DFT results

Q: What does HSE06+D3 give for K2GeAs2 (Ibam)?
A: The calculated smallest direct band-gap energy Eg,dir is 1.70 eV, the calculated band gap including spin-orbit coupling is 1.60 eV, the density ρ is 3.47 g/cm3 and the E_compound − E_competing phases is -18 meV per atom.

Q: What does r²SCANh give for NbSc12Bi11O48 (No. 5)?
A: The calculated energy gap is 2.6 eV.

Q: What does r²SCAN with the RPA's correction give for Al2InPd5 (No. 139)?
A: The mean energy of a vacancy set including the random-phase approximation correction is 1.01 eV.

Q: What does r²SCAN+rVV10 give for NdTe3 (No. 63)?
A: The layer exfoliation energy is 22.8 meV/Å^2 and the exfoliation energy excluding the vdW contribution is 5.69 meV/Å^2.